First-principles data

## P-on-Ni substitutional defect at a CsCl-type NiAl Σ5 (210)[001] symmetric tilt CSL boundary, segregant areal density 1.36 nm^-2
DFT (r2SCAN) results
minimum P-Ni distance: 2.18 Å
minimum P-Al distance: 2.45 Å
Bader partial charge on the P solute: -1.66 e
Δδ<sub>n</sub> (normal expansion, relative to clean GB): 0.04 Å